Simulation summary

r²SCAN run on CaSn2S3 (I4/mmm) finished: VB1–VB2 splitting = 0.25 eV
r²SCAN run on In1 Ir1 Pd1 Sc1 (F-43m) finished: plasma frequency ωp = 5.51 eV, √⟨v_F²⟩ = 6.52 ×10⁵ m/s, product of electrical resistivity ρ and carrier mean free path λ = 10.7 ×10⁻¹⁶ Ω m²